Simulation summary

Formula; Space group; Case; Method; Remark; Change in net magnetic moment per vacancy [μ_B]
K2B4O5(OH)4·H2O; P-1; neutral K vacancy; r2SCAN; -; 0.97
AgZn2AlTe4; I-42m, tetragonal; neutral Te-site vacancy (V_Te); r2SCAN+rVV10; -; 0.00
defect chalcopyrite zinc gallium telluride; -; neutral Te-site vacancy (V_Te); r2SCAN; -; 0.00
Y2Ir2O7; Fd-3m; neutral O vacancy; PBEsol; -; 0.00
Ca2AgZn; P4/mmm, tetragonal; neutral Zn-site vacancy (V_Zn); r2SCAN+rVV10; -; 0.00
Sc6AsS3; P21/m; neutral S vacancy; r2SCAN; -; 1.99
AgC2O2; P21/c; neutral O vacancy; r2SCAN+rVV10; -; 0.00
BiAlS3; Ama2, orthorhombic; neutral S-site vacancy (V_S); HSE06+D3; -; 0.00
Hf5ZrN3; C2/m, monoclinic; neutral N-site vacancy (V_N); r2SCAN; -; 0.00
calcium magnesium orthosilicate olivine; -; neutral Si-site vacancy (V_Si); r2SCAN; -; 0.00
Fe2Ir; Cmcm, orthorhombic; neutral Ir-site vacancy (V_Ir); r2SCAN; -; -1.36
tetragonal strontium nickel tungstate; -; neutral Ni-site vacancy (V_Ni); r2SCAN+U; -; 0.00
sulvanite-type copper vanadium selenide; -; neutral Cu-site vacancy (v_Cu); r2SCAN; -; 0.00
CaAgAsO4; Cmcm, orthorhombic; neutral O-site vacancy (V_O); r2SCANh; -; 0.00
Mg5Au4Ge; P4/mmm; neutral Mg vacancy; r2SCAN; -; 0.00
La2RhZn; P2_1/m, monoclinic; neutral La-site vacancy (V_La); r2SCAN; -; 0.00
DyHf4N6; Cmcm, orthorhombic; neutral N-site vacancy (V_N); r2SCAN; 4f moments left out; 0.00
gadolinium vanadate; I4_1/a, tetragonal; neutral O-site vacancy (v_O); r2SCAN+U; -; 2
Ti4Cr2Ge5; Ibam; neutral Ti vacancy; r2SCAN; -; 0.00
NaCuSe; P4/nmm, tetragonal; neutral Se-site vacancy (V_Se); r2SCAN+rVV10; -; 0.00
Ca3BN3; P4/mmm; neutral N vacancy; r2SCAN; -; 0.00
fluorite-type PtSn2; Fm-3m; neutral Sn vacancy; r2SCAN; -; 0.00
AuAsI; P-1, triclinic; neutral I-site vacancy (V_I); r2SCAN+rVV10; -; 1
NdZn3V4O12; Im-3, cubic; neutral O-site vacancy (v_O); r2SCAN; 4f moments left out; 2